First-principles data

Crystal  Symmetry  System  Functional  Remark  Result
baddeleyite-type HfO2  -  vanadium dopant on a Hf site, charge -2, spin 3/2, about C1 symmetry, nucleus: O with 3 Hf at 2.09 to 2.21 Å and 1 V at 2.28 Å, 2.28 Å from the atom with the most spin  r²SCAN on HSE06 geometries  in a test radical the isotropic part was over 25% off the all-electron value  Fermi contact hyperfine coupling a_iso of ¹⁷O -3.20 MHz; electron–nuclear dipolar coupling constant T for ¹⁷O (A∥ = A_iso + 2T) 0.60 MHz
alpha-quartz SiO2  -  Ga dopant on a Si site complexed with a Ga dopant on a Si site, charge -1, spin 1/2, about C1 symmetry, nucleus: O with 2 Ga at 1.90 to 1.92 Å, with the most spin  PBEsol on HSE06 geometries  -  Fermi contact hyperfine coupling a_iso of ¹⁷O -24.9 MHz; electron–nuclear dipolar coupling constant T for ¹⁷O (A∥ = A_iso + 2T) -111 MHz; e²qQ/h for ¹⁷O -11.0 MHz; net unpaired spin inside the atomic Voronoi polyhedron 0.771 electrons
zincblende SiGe  -  O at an interstitial site complexed with a P dopant on a Ge site, an ordered alloy, charge 0, spin 1/2, about Cs symmetry, nucleus: O with 1 P at 1.59 Å and 1 Si at 1.64 Å, part of the defect, 1.59 Å from the atom with the most spin  r²SCAN on HSE06 geometries  this charge is never the stable one; probably depends on the cell's size; sensitive to the k-mesh; in a test radical the isotropic part was over 25% off the all-electron value  Fermi contact hyperfine coupling a_iso of ¹⁷O -34.4 MHz; electron–nuclear dipolar coupling constant T for ¹⁷O (A∥ = A_iso + 2T) -0.07 MHz
baddeleyite (ZrO2)  -  N dopant on an O site complexed with a Ca dopant on a Zr site, charge +2, spin 1/2, on the O site with 3 Zr at a mean 2.09 Å, about C1 symmetry, nucleus: O with 1 N at 1.37 Å and 3 Zr at 2.27 to 2.39 Å, 1.37 Å from the atom with the most spin  PBEsol on HSE06 geometries  -  Fermi contact hyperfine coupling a_iso of ¹⁷O -5.98 MHz; electron–nuclear dipolar coupling constant T for ¹⁷O (A∥ = A_iso + 2T) -21.4 MHz; e²qQ/h for ¹⁷O -11.3 MHz; net unpaired spin inside the atomic Voronoi polyhedron 0.121 electrons
rutile SnO2  -  Ni dopant on a Sn site, charge -1, spin 3/2, about D2h symmetry, nucleus: O with 1 Ni at 2.03 Å and 2 Sn at 2.03 to 2.04 Å, 2.03 Å from the atom with the most spin, mean of 4 alike  PBEsol on HSE06 geometries  the ground state is unsure  Fermi contact hyperfine coupling a_iso of ¹⁷O -19.5 MHz; electron–nuclear dipolar coupling constant T for ¹⁷O (A∥ = A_iso + 2T) -4.92 MHz; e²qQ/h for ¹⁷O 6.00 MHz; net unpaired spin inside the atomic Voronoi polyhedron 0.144 electrons
cubic Y2O3  Ia-3  Al dopant on an Y site, charge -1, spin 1/2, on the Y site with 6 O at a mean 2.28 Å, about C1 symmetry, nucleus: O with 4 Y at 2.21 to 2.37 Å, 2.37 Å from the atom with the most spin  PBEsol on HSE06 geometries  -  Fermi contact hyperfine coupling a_iso of ¹⁷O -14.8 MHz; electron–nuclear dipolar coupling constant T for ¹⁷O (A∥ = A_iso + 2T) -2.19 MHz; e²qQ/h for ¹⁷O -0.79 MHz; net unpaired spin inside the atomic Voronoi polyhedron 0.049 electrons
sapphire (Al2O3)  -  Rh dopant on an Al site, charge +1, spin 1/2, about C1 symmetry, nucleus: O with 3 Al at 1.89 to 2.05 Å and 1 Rh at 1.98 Å, 1.98 Å from the atom with the most spin, mean of 2 alike  PBEsol on HSE06 geometries  -  Fermi contact hyperfine coupling a_iso of ¹⁷O -1.31 MHz; electron–nuclear dipolar coupling constant T for ¹⁷O (A∥ = A_iso + 2T) -5.00 MHz; e²qQ/h for ¹⁷O -4.04 MHz; net unpaired spin inside the atomic Voronoi polyhedron 0.026 electrons
HfZrO4  Pc  Rh on Hf's site, polar orthorhombic phase, Hf and Zr in alternate (001) planes, charge +1, spin 1, about C1 symmetry, nucleus: O with 1 Rh at 1.80 Å, 1 Hf at 2.48 Å and 1 Zr at 2.51 Å, 1.8 Å from the atom with the most spin  HSE06  -  Fermi contact hyperfine coupling a_iso of ¹⁷O -24.7 MHz; electron–nuclear dipolar coupling constant T for ¹⁷O (A∥ = A_iso + 2T) 25.1 MHz; e²qQ/h for ¹⁷O 2.80 MHz; electric field gradient asymmetry parameter 0.57; net unpaired spin inside the atomic Voronoi polyhedron 0.614 electrons; s-orbital spin population in the atom's PAW sphere 0.010 electrons
monoclinic Ga2O3  -  Zn dopant on a Ga site complexed with a Zn dopant on a Ga site, charge -1, spin 1/2, on the Ga site with 4 O at a mean 1.84 Å and the Ga site with 4 O at a mean 1.84 Å, about Cs symmetry, nucleus: O with 1 Ga at 1.97 Å and 2 Zn at 1.99 Å, with the most spin  DD-PBE0 on HSE06 geometries  -  Fermi contact hyperfine coupling a_iso of ¹⁷O -63.8 MHz; electron–nuclear dipolar coupling constant T for ¹⁷O (A∥ = A_iso + 2T) -128 MHz; e²qQ/h for ¹⁷O -12.8 MHz; net unpaired spin inside the atomic Voronoi polyhedron 0.845 electrons
HfSiO4  I41/amd  Co on Hf's site, charge +1, spin 3, about C1 symmetry, nucleus: O with 1 Si at 1.67 Å and 1 Hf at 2.15 Å, 2.86 Å from the atom with the most spin  HSE06  a lower, rearranged state exists; the ground state is unsure  Fermi contact hyperfine coupling a_iso of ¹⁷O -8.05 MHz; electron–nuclear dipolar coupling constant T for ¹⁷O (A∥ = A_iso + 2T) -19.3 MHz; e²qQ/h for ¹⁷O -12.4 MHz; electric field gradient asymmetry parameter 0.65; net unpaired spin inside the atomic Voronoi polyhedron 0.734 electrons; s-orbital spin population in the atom's PAW sphere 0.011 electrons
rutile TiO2  -  F dopant on an O site complexed with a F dopant on an O site, charge 0, spin 1, about C2 symmetry, nucleus: O with 3 Ti at 1.87 to 2.03 Å, 2.03 Å from the atom with the most spin, mean of 2 alike  DD-PBE0 on HSE06 geometries  -  Fermi contact hyperfine coupling a_iso of ¹⁷O 2.64 MHz; electron–nuclear dipolar coupling constant T for ¹⁷O (A∥ = A_iso + 2T) -1.24 MHz; net unpaired spin inside the atomic Voronoi polyhedron 0.012 electrons
A-La2O3  -  Si dopant on a La site complexed with a F dopant on an O site, charge +1, spin 1/2, on the O site with 6 La at a mean 2.73 Å, about C1 symmetry, nucleus: O with 4 La at 2.32 to 2.43 Å, 4.57 Å from the atom with the most spin  HSE06  this charge is never the stable one; the cell is far too small for this state  Fermi contact hyperfine coupling a_iso of ¹⁷O -2.62 MHz; electron–nuclear dipolar coupling constant T for ¹⁷O (A∥ = A_iso + 2T) -4.27 MHz; e²qQ/h for ¹⁷O 0.98 MHz; electric field gradient asymmetry parameter 0.84; net unpaired spin inside the atomic Voronoi polyhedron 0.080 electrons; site-projected net spin of p character (PAW sphere) 0.017 electrons